First-principles data

BaMgTa2N4 (space group I-4m2); DFT-PBE; cell volume per atom: 13.5 Å3/atom
VMoN2 (space group P-3m1), +1.5% biaxial strain in the (0001) plane; DFT-PBEsol; lattice strain perpendicular to the (0001) planes: -0.709 %
NiCo2As2Cl2 (space group Cm); DFT-PBEsol; minimum first-shell coordination distance d_min of As: 2.166 angstrom; first-shell As bond distance (max.): 2.455 angstrom
Nb3V3Ru2 (space group R3m); vdW-DF-cx; mean density of states in a window of roughly ±0.2 eV centred on E_F: 0.656 states/eV per atom